First-principles data

We ran SevenNet-l3i5 (machine-learned potential) on WMoN2 (space group P3m1) and found that its energy of formation is -0.31 eV/atom. When the (100) surface of AgCuAl2 (space group Imm2) (7.3 Å film) is calculated with DFT-r2SCAN (remark: doubtful), the density of states within about 0.2 eV of the Fermi level is 0.220 states/eV per atom. We ran DFT-PBE on Sr2Ag2AsPb(11-20) surface (space group P-6m2) (9.4 Å film) and found that its density of states within about 0.2 eV of the Fermi level is 0.677 states/eV per atom. When a neutral Ti_{Mg} center in MgB2TiO6 (space group R-3) (40-atom cell) is calculated with DFT-PBEsol, the net spin moment of the cell is 2 μB and the largest spin moment on one atom is 0.780 μB. When Cd4ZnHgSSe5 (space group P1) is calculated with DFT-r2SCAN, the density is 5.799 g/cm³, the mean distance to the nearest neighbour is 2.546 Å, the lattice constant a is 8.155 Å, the lattice constant b is 8.517 Å, the lattice constant c is 10.98 Å and the mean distance from Hg to its 4 nearest neighbours is 2.675 Å. When a neutral V_{In} center (site 1 of 2) in indium gallium nitride (InGa2N3) (space group P3m1) (36-atom cell, from the pure elements) is calculated with PBE+D3(BJ) (remark: doubtful: it includes the strain energy of another functional's geometry), the defect formation energy is 5.84 eV. When a free-standing 2D crystal of alpha-hafnium nitride chloride (1 layer) is calculated with optB88-vdW, the energy of formation is -2.15 eV/atom. We ran DFT-PBEsol on a sheet of Al4TeSeS2 and found that its computed band gap is 1.19 eV.